Computed values

structural model 3 of SiO₂ on (001)-oriented Si, added N atom (bonded to 3 Si at 1.76 to 1.85 Å; 1.1 Å into the Si from the interface) at a Si dangling bond (backed by three Si, a centre of the Pb family) with N in place of the Si (charge 0; 1.1 Å into the Si from the interface) in a stack / PBEsol ΔSCF on HSE06 geometries (remark: atoms' shifts narrowly missed their lab check; one small model of the interface) / E_B(N 1s) relative to the Si VBM, calibrated with one experimental line: 397.64 eV
CoSi₂(111) (bare, Si-Co-Si termination), N atom (bonded to 3 Si of the surface) of adsorbed atomic N, surface concentration Γ = 0.91 nm⁻² / RPBE ΔSCF on r2SCAN+rVV10 geometries (remark: its lab check passed, but had no case like this; a bond of the surface opens) / binding energy of the N 1s photoemission line (zero at the Fermi level, calibrated using one measured line): 396.59 eV
fully oxygen-covered TiN(111), with the O adatoms extending the N sublattice and a third of them carrying H, N atom (in C8H27MoN4; bonded to 2 C and Mo) of reacted Mo(NMe2)4 (turned into C8H27MoN4 (with H3 from the slab, on O)), surface concentration Γ = 1.08 nm⁻² / PBEsol ΔSCF on r2SCAN+rVV10 geometries (remark: its lab check passed, but had no case like this; an idealized termination; other products may be lower; the hole is probably overscreened in this small cell; a charge-transfer final state, so the main line may lie higher) / binding energy of the N 1s photoemission line (zero at the Fermi level, calibrated using one measured line): 398.99 eV / N 1s CLS relative to the substrate component: 1.55 eV
amorphous Si₃N₄ surface with 4.3 NH₂ and 4.3 NH groups per nm², surface N atom (bonded to 2 Si, and to C of the adsorbate; 2.5 Å below the adsorbate-free surface's top heavy atom) beside reacted C2H4 (inserted into a surface Si-N bond), surface concentration Γ = 0.86 nm⁻² / HSE06 ΔSCF on r2SCAN+rVV10 geometries (remark: its lab check passed, but had no case like this; one small patch, and a learned potential made the glass; the surface is metastable, as it has a lower form; other products may be lower) / BE(N 1s) relative to E_vac of the surface prior to adsorption (single-line experimental calibration): 401.34 eV / N 1s CLS relative to the substrate component: 0.26 eV
gaseous tris(dimethylamido)antimony (Sb(NMe2)3), N atom (bonded to 2 C and Sb; one of 3 alike), isolated, in vacuum / RPBE ΔSCF on r2SCAN+rVV10 geometries (remark: its lab check passed, but lacked some of these elements) / N 1s core-electron binding energy (CEBE) relative to vacuum after calibration to a single measured line: 403.24 eV / shift in N 1s core ionisation energy relative to nitrogen attached to 3 H in NH₃ gas: -2.28 eV
bare, distorted (100) surface of cubic TaN, N atom (bonded to N, and to Ta of the surface) of intact adsorbed N2O, surface concentration Γ = 0.65 nm⁻² / r2SCAN ΔSCF on r2SCAN+rVV10 geometries (remark: its lab check passed, but had no case like this; the thin slab distorts; the surface is metastable, as it has a lower form; the slab is probably too thin, so it may be 0.4 eV off; at best metastable, as a reacted form is lower) / binding energy of the N 1s photoemission line (zero at the Fermi level, calibrated using one measured line): 397.18 eV / N 1s CLS relative to the substrate component: -1.24 eV / N 1s CLS in the initial-state approximation, relative to the substrate peak: -1.43 eV / final-state term of ΔE_B(N 1s) relative to the substrate peak: 0.19 eV
bare C54-TiSi2(001), N atom (bonded to 2 H, and to Si and Ti of the surface) of intact adsorbed NH2, coverage 0.64 per nm² / r2SCAN ΔSCF on r2SCAN+rVV10 geometries (remark: its lab check passed, but had no case like this; the thin slab distorts; the surface is metastable, as it has a lower form) / binding energy of the N 1s photoemission line (zero at the Fermi level, calibrated using one measured line): 398.90 eV
bare W(110) surface, N atom (bonded to 3 C, and to W of the surface) of intact adsorbed NMe3, surface concentration Γ = 0.88 nm⁻² / r2SCAN ΔSCF on r2SCAN+rVV10 geometries (remark: its lab check passed, but had no case like this) / binding energy of the N 1s photoemission line (zero at the Fermi level, calibrated using one measured line): 400.32 eV